Calculated properties

With r2SCAN meta-GGA, we obtain for MgAgAu$_{2}$ (space group Pmmn) a C$_{abs}$/V of a small sphere in water (400–700 nm) of 24 μm²/μm³ and a C$_{abs}$/V of a small sphere in water (700–1350 nm) of 1.6 μm²/μm³. With r2SCAN meta-GGA, we obtain for Y3In5 (space group Cmcm) a volume per atom of 25.8 Å3/atom.